{"compound": "a free-standing (-111) film of 6 cation layers cut from monoclinic (P21/c) HfO2", "system": "bare, doped with 2 Nd for Hf and 1 O vacancy per 44 Å² cell, dopants in the middle layers", "method": "one-shot HSE06 on r2SCAN+rVV10 orbitals and geometries", "remark": "not checked against measurements", "solution energy (taking up hexagonal Nd2O3 and giving off monoclinic HfO2) [eV per Nd]": 0.871}